Simulation summary

## SiAs2Te4 in R-3m
r²SCAN+rVV10 results
shear modulus G: 29.5 GPa
Young modulus: 71.0 GPa
Poisson ratio: 0.20
calculated density: 6.09 g cm⁻³
bulk modulus under hydrostatic loading: 36.6 GPa
universal elastic anisotropy index: 1.6

## CuFeTeO6 in P42nm
r²SCAN+U results
shear modulus G: 98.1 GPa
Young modulus: 252 GPa
Poisson ratio: 0.29
calculated density: 6.01 g cm⁻³
bulk modulus under hydrostatic loading: 194 GPa
universal elastic anisotropy index: 1.2

## silver tantalum oxide AgTaO₃ in R3̄c, No. 167
DFT (r2SCAN) results
shear modulus G: 81.4 GPa
Young modulus: 214 GPa
Poisson ratio: 0.32
calculated density: 9.23 g cm⁻³
bulk modulus under hydrostatic loading: 194 GPa
universal elastic anisotropy index: 0.54
observed: AgTaO3 (perovskite type): density = 9.244 g/cm³ (X-ray cell volume)

## YRuAsO in P4/nmm, No. 129
DFT (r2SCAN) results
shear modulus G: 51.5 GPa
Young modulus: 134 GPa
Poisson ratio: 0.30
calculated density: 7.14 g cm⁻³
bulk modulus under hydrostatic loading: 109 GPa
universal elastic anisotropy index: 1.0

## inverse weberite MnGaF₅·2H₂O
r²SCAN+U results
shear modulus G: 30.3 GPa
Young modulus: 78.1 GPa
Poisson ratio: 0.29
calculated density: 3.18 g cm⁻³
bulk modulus under hydrostatic loading: 58.3 GPa
universal elastic anisotropy index: 0.51

## Rh-Pt-Zn compound RhPt₅Zn₄ in P4/mmm, No. 123
DFT (r2SCAN) results
shear modulus G: 77.8 GPa
Young modulus: 208 GPa
Poisson ratio: 0.33
calculated density: 15.6 g cm⁻³
bulk modulus under hydrostatic loading: 208 GPa
universal elastic anisotropy index: 0.56

## Y3RuIn3Sn2 in P-62m
DFT (r2SCAN) results
shear modulus G: 45.4 GPa
Young modulus: 113 GPa
Poisson ratio: 0.25
calculated density: 7.22 g cm⁻³
bulk modulus under hydrostatic loading: 75.3 GPa
universal elastic anisotropy index: 0.19

## lanthanum bismuth selenide La₆BiSe₅ in C2/m, No. 12
r²SCAN+rVV10 results
shear modulus G: 35.6 GPa
Young modulus: 91.5 GPa
Poisson ratio: 0.28
calculated density: 6.75 g cm⁻³
bulk modulus under hydrostatic loading: 70.7 GPa
universal elastic anisotropy index: 2.7

## Eu-Co-Al compound EuCo₂Al₉ in P6/mmm, No. 191
DFT (r2SCAN) results
shear modulus G: 65.8 GPa
Young modulus: 160 GPa
Poisson ratio: 0.21
calculated density: 4.14 g cm⁻³
bulk modulus under hydrostatic loading: 92.3 GPa
universal elastic anisotropy index: 0.12

## palladium gallium germanide Pd₄Ga₃Ge in R3, No. 146
DFT (r2SCAN) results
shear modulus G: 58.6 GPa
Young modulus: 154 GPa
Poisson ratio: 0.32
calculated density: 9.85 g cm⁻³
bulk modulus under hydrostatic loading: 141 GPa
universal elastic anisotropy index: 0.01

## Sr-Au-Al compound Sr₂AuAl in P2₁/m, No. 11
DFT (r2SCAN) results
shear modulus G: 13.0 GPa
Young modulus: 34.6 GPa
Poisson ratio: 0.34
calculated density: 5.23 g cm⁻³
bulk modulus under hydrostatic loading: 34.8 GPa
universal elastic anisotropy index: 0.44

## La-Ir-Cu compound La₂IrCu in Amm2, No. 38
DFT (r2SCAN) results
shear modulus G: 18.5 GPa
Young modulus: 51.1 GPa
Poisson ratio: 0.38
calculated density: 9.09 g cm⁻³
bulk modulus under hydrostatic loading: 72.5 GPa
universal elastic anisotropy index: 0.57

## ZnSnAs2 in P-4m2
r²SCAN+rVV10 results
shear modulus G: 35.8 GPa
Young modulus: 90.9 GPa
Poisson ratio: 0.27
calculated density: 5.56 g cm⁻³
bulk modulus under hydrostatic loading: 65.6 GPa
universal elastic anisotropy index: 0.61
observed: ZnSnAs2 (I-42d): Young's modulus = 97.7 GPa; ZnSnAs2 (chalcopyrite, I-42d): density = 5.53 g/cm³ (pycnometric)

## Y₆As₅S in C2/m, No. 12
DFT (r2SCAN) results
shear modulus G: 59.1 GPa
Young modulus: 144 GPa
Poisson ratio: 0.22
calculated density: 5.39 g cm⁻³
bulk modulus under hydrostatic loading: 84.2 GPa
universal elastic anisotropy index: 0.44

## Ca-Co-Ga compound CaCo₂Ga₅ in Immm, No. 71
DFT (r2SCAN) results
shear modulus G: 38.2 GPa
Young modulus: 99.0 GPa
Poisson ratio: 0.29
calculated density: 6.39 g cm⁻³
bulk modulus under hydrostatic loading: 79.0 GPa
universal elastic anisotropy index: 0.26

## calcium copper germanide CaCu₂Ge₂ in I4/mmm, No. 139
DFT (r2SCAN) results
shear modulus G: 45.6 GPa
Young modulus: 117 GPa
Poisson ratio: 0.28
calculated density: 6.02 g cm⁻³
bulk modulus under hydrostatic loading: 87.8 GPa
universal elastic anisotropy index: 0.33

## Y-Sc-Ga compound Y₅Sc₄Ga₄ in I4/m, No. 87
DFT (r2SCAN) results
shear modulus G: 22.6 GPa
Young modulus: 60.1 GPa
Poisson ratio: 0.33
calculated density: 4.69 g cm⁻³
bulk modulus under hydrostatic loading: 56.9 GPa
universal elastic anisotropy index: 11

## Ba₅Ta₂O₉(O₂) in C2/c, No. 15
DFT (r2SCAN) results
shear modulus G: 39.2 GPa
Young modulus: 102 GPa
Poisson ratio: 0.30
calculated density: 6.95 g cm⁻³
bulk modulus under hydrostatic loading: 80.8 GPa
universal elastic anisotropy index: 0.47

## Zr2Cu2In in Cmmm
DFT (r2SCAN) results
shear modulus G: 51.7 GPa
Young modulus: 134 GPa
Poisson ratio: 0.30
calculated density: 7.77 g cm⁻³
bulk modulus under hydrostatic loading: 110 GPa
universal elastic anisotropy index: 1.5

## Zr-Cr-Al compound ZrCr₂Al₄ in I4/mmm, No. 139
DFT (r2SCAN) results
shear modulus G: 88.3 GPa
Young modulus: 207 GPa
Poisson ratio: 0.17
calculated density: 4.53 g cm⁻³
bulk modulus under hydrostatic loading: 106 GPa
universal elastic anisotropy index: 0.15

## K₂U₃O₈(IO₃)₄ in P1̄, No. 2
DFT (r2SCAN) results
shear modulus G: 18.1 GPa
Young modulus: 44.0 GPa
Poisson ratio: 0.22
calculated density: 5.54 g cm⁻³
bulk modulus under hydrostatic loading: 23.4 GPa
universal elastic anisotropy index: 1.4

## VW3B4 in Pmm2
DFT (r2SCAN) results
shear modulus G: 218 GPa
Young modulus: 540 GPa
Poisson ratio: 0.24
calculated density: 13.4 g cm⁻³
bulk modulus under hydrostatic loading: 343 GPa
universal elastic anisotropy index: 0.15

## La2Rh3As in R-3m
DFT (r2SCAN) results
shear modulus G: 20.8 GPa
Young modulus: 59.2 GPa
Poisson ratio: 0.43
calculated density: 9.70 g cm⁻³
bulk modulus under hydrostatic loading: 131 GPa
universal elastic anisotropy index: 45

## Na2Ni2B12O21 in C2/c
r²SCAN+U results
shear modulus G: 44.4 GPa
Young modulus: 108 GPa
Poisson ratio: 0.21
calculated density: 2.88 g cm⁻³
bulk modulus under hydrostatic loading: 61.2 GPa
universal elastic anisotropy index: 1.4